Computed values

compound; space group; case; method; remark; specific surface energy [J/m²]
Al3B2As5 (11-20); R3m, rhombohedral; d_slab = 7.5 Å; r2SCAN+D3(BJ)-ATM; -; 0.77
CrRuIrGa (1 1 0); F-43m, cubic; d_slab = 8.4 Å; DFT (LDA); "not the ground state; doubtful: it includes the strain energy of another functional's geometry"; 2.69
LaNi2In (11-20); R-3m, rhombohedral; d_slab = 8.8 Å; MACE-MPA-0 (machine-learned potential); -; 1.01
RbNaSe; P4/nmm; (100) surface, 12.0 Å film; DFT-PBEsol; -; 0.36
InAlSe2 (0 0 1); C2/c, monoclinic; d_slab = 7.4 Å; DFT (LDA); doubtful: it includes the strain energy of another functional's geometry; 0.57
AgAl (1 0 0); P4/mmm, tetragonal; d_slab = 7.1 Å; hybrid DFT (HSE06); doubtful: it includes the strain energy of another functional's geometry; 0.91
MgZrZn2; P4/mmm; (110) surface, 4.4 Å film; r2SCAN+SOC; -; 1.23
IrBiSe (0 0 1); P213, cubic; d_slab = 12.6 Å; PET-OMAD-S+D3(BJ) (machine-learned potential); -; 1.57
PdCuZnAl (1 1 0); F-43m, cubic; d_slab = 4.2 Å; PET-OMat-S (machine-learned potential); -; 1.11
Co2AgAl4 (11-20); R3m, rhombohedral; d_slab = 7.0 Å; PET-OMat-S (machine-learned potential); -; 1.26
MoCo5; P-62m; (10-10) surface, 15.1 Å film; HSEsol; doubtful: it includes the strain energy of another functional's geometry; 1.64
Sc2IrPt (1 1 0); P4/mmm, tetragonal; d_slab = 6.8 Å; r2SCAN+SOC; doubtful: it includes the strain energy of another functional's geometry; 1.64
Hf8Sn (1 0 0); I4/mmm, tetragonal; d_slab = 9.5 Å; SCAN+rVV10; doubtful: it includes the strain energy of another functional's geometry; 2.28
ZrGe3; Cmcm; (001) surface, 9.6 Å film; HISS; doubtful: it includes the strain energy of another functional's geometry; 1.17
RbSb (0 1 0); P21/c, monoclinic; d_slab = 17.9 Å; DFT-PBEsol; -; 0.35
perovskite YFeO3 (1 0 0); -; d_slab = 5.5 Å; DFT-PBEsol; -; 1.11
CaZr4Zn5 (1 1 0); P4/mmm, tetragonal; d_slab = 7.1 Å; vdW-DF-C09; doubtful: it includes the strain energy of another functional's geometry; 1.89
CaAs; P-62m; (10-10) surface, 11.3 Å film; PET-OMat-S (machine-learned potential); -; 0.81
stannite Cu2FeSnS4 (1 0 0); -; d_slab = 5.4 Å; DFT (r2SCAN); not the ground state; 0.76
Sc2S3; C2/c; (010) surface, 16.3 Å film; N12; doubtful: it includes the strain energy of another functional's geometry; 0.36
Cu7GaSi2 (1 0 0); I4/mmm, tetragonal; d_slab = 7.9 Å; MACE-MPA-0 (machine-learned potential); doubtful: the cells may differ in a second way, such as a distortion that only some of them made, so their differences needn't come from the stated change; 0.98
V2NiCu (1 1 0); P4/mmm, tetragonal; d_slab = 5.3 Å; r2SCAN+rVV10; -; 2.87
Mo3Pd2N; P4132; (001) surface, 5.1 Å film; r2SCAN+SOC; doubtful: it includes the strain energy of another functional's geometry; 2.78
monoclinic AlNbO4; C2/m; (001) surface, 6.2 Å film; DFT (r2SCAN); -; 0.86